Calculated properties

Within RPBE, B diffusion along the coincidence interface of Rh(111) with Ta-terminated WC-type TaN(0001) (matched at 16:13 surface cells, rotated by 13.9°, TaN strained by 1.5% and 1.5%) (remark: the same calculation in r2SCAN missed its lab check; an idealized interface) is found to have an excess energy of B on a substitutional site over the most favorable B configuration there of 0.98 eV and an interstitial B energy relative to the most stable B site there of 0.00 eV.
diffusion of boron along the Σ3 (111)[11̄0] symmetrical tilt grain boundary in face-centered cubic copper was studied in DFT (PBEsol) (remark: the same calculation in r2SCAN missed its lab check), where its excess energy of B on a substitutional site over the most favorable B configuration there equals 0.07 eV and its interstitial B energy relative to the most stable B site there equals 0.00 eV.